Simulation summary

formula	symmetry	system	theory	E_vac − E_F [eV]
RhAsP	P2_1/c	(001)-oriented surface, t_film = 5.5 Å	hybrid DFT (HSE06)	5.0